formula	space group	case	theory	remark	result
LaScCu4	Cmmm	Co substituting for Cu, 1 in 16	r2SCAN meta-GGA	-	substitutional energy 0.65 eV
TaAsO5	P4/n	-	DFT (PBEsol)	doubtful	hole conductivity effective mass (directional harmonic mean) 3.134 m0
Ti2NbGe2	P4/mbm	-	HSE06 hybrid DFT	-	mean density of states in a window of roughly ±0.4 eV centred on E_F 0.386 states/eV per atom
VSb2Se4	C2/m	neutral vacant vanadium site (Va(V)) (site 2 of 2), 28-site supercell	r2SCAN meta-GGA	-	total spin moment per cell 7 μB; highest spin magnetic moment among all atomic sites 2.508 μB
CsAuH3 (100) surface	I4/mmm	12.5 Å slab	r2SCAN meta-GGA	-	EA 1.99 eV
Ti2WMoTe8	P-6m2	-	r²SCAN-L	-	mean density of states in a window of roughly ±0.4 eV centred on E_F 0.384 states/eV per atom
Ta4AlGe	I422	(100) surface, 12.5 Å film	r²SCAN+D3(BJ)	-	work function φ 3.79 eV
TaPd6Cu5	Cmmm	-	r²SCAN+SOC	-	mean density of states in a window of roughly ±0.4 eV centred on E_F 0.337 states/eV per atom